When S on C's site next to a vacancy of C in 4H-SiC (P63mc) (4H polytype, charge 0, C1 symmetry, atom: the defect's S, with 4 Si as neighbours) is calculated with RPBE at r²SCAN's lattice (remark: the structure may be metastable in r2SCAN), the highest single-atom vibrational wavenumber with all other atoms frozen is 412 1/cm.

When substitutional P on the Al site in alpha-aluminum(III) oxide (charge -2, C3 symmetry, atom: the defect's P, with 3 O as neighbours) is calculated with RPBE at r²SCAN's lattice, the highest single-atom vibrational wavenumber with all other atoms frozen is 378 1/cm.

We ran DFT (r2SCAN) on interstitial O in zinc-blende InP (F-43m) (charge 0, C1 but nearly Cs symmetry, atom: the defect's O, with 1 P and 1 In as neighbours) (remark: the defect has a further local mode, which wasn't calculated) and found that its highest single-atom vibrational wavenumber with all other atoms frozen is 836 1/cm, its Einstein-oscillator wavenumber ν̃_E for one atom vibrating along its second-stiffest axis in an otherwise rigid lattice is 276 1/cm and its lowest vibrational wavenumber from the single-atom partial Hessian (all other atoms frozen) is 117 1/cm.

When a N interstitial adjacent to substitutional B on the Al site in aluminium nitride (charge +2, Cs symmetry, atom: the defect's N, with 2 N and 1 B as neighbours) is calculated with DFT (r2SCAN), the highest single-atom vibrational wavenumber with all other atoms frozen is 1090 1/cm, the Einstein-oscillator wavenumber ν̃_E for one atom vibrating along its second-stiffest axis in an otherwise rigid lattice is 726 1/cm and the lowest vibrational wavenumber from the single-atom partial Hessian (all other atoms frozen) is 374 1/cm.

We ran DFT (r2SCAN) on substitutional O on the P site adjacent to substitutional O on the P site in gallium monophosphide (charge +2, C2v symmetry, atom: one of the defect's two O, with 3 Ga as neighbours) and found that its highest single-atom vibrational wavenumber with all other atoms frozen is 419 1/cm, its Einstein-oscillator wavenumber ν̃_E for one atom vibrating along its second-stiffest axis in an otherwise rigid lattice is 394 1/cm and its lowest vibrational wavenumber from the single-atom partial Hessian (all other atoms frozen) is 270 1/cm.